monoclinic Ba$_2$GaSnAs (P2$_1$/m, no. 11) | r2SCAN+rVV10 | E$_{form}$ -0.9 eV atom⁻¹
Au2BiSb (Pmmn) | r2SCAN+rVV10 | Fermi-level DOS projected onto Au 5d orbitals (per eV per Au atom) 0.11 | Fermi-level DOS projected onto Bi 6s orbitals (per eV per Bi atom) 0.026 | Fermi-level DOS projected onto Bi 6p orbitals (per eV per Bi atom) 0.56 | Fermi-level DOS projected onto Sb 5s orbitals (per eV per Sb atom) 0.041 | Fermi-level DOS projected onto Sb 5p orbitals (per eV per Sb atom) 0.57
orthorhombic VGaAl (Cmmm, no. 65) | DFT-r2SCAN | V$_{zz}$(V) 1.46 ×10²¹ V/m² | V-site field-gradient asymmetry parameter 0.10 | magnitude of e²qQ/h at the V site 1.83 MHz | highest zero-field quadrupole resonance frequency of the V nuclei 0.392 MHz | V$_{zz}$(Ga) -6.67 ×10²¹ V/m² | Ga-site field-gradient asymmetry parameter 0.75
MnIrAl2 (I4/mmm) | DFT-r2SCAN | 450 nm reflectance 45 % | 550 nm reflectance 53 % | 633 nm reflectance 51 % | 650 nm reflectance 52 %